formula	case	functional	remark	diffusion cross section at 100 eV [Å²]	diffusion cross section at 300 eV [Å²]	diffusion cross section at 1000 eV [Å²]	diffusion cross section at 3000 eV [Å²]
an isolated pair of neutral Ne and Lu atoms	lowest electronic state found, classical scattering by the repulsive part of the potential, by centre-of-mass energy	scalar-relativistic MP2	not checked against measurements; less sure, as one determinant describes the pair poorly	3.24	1.90	1.00	0.499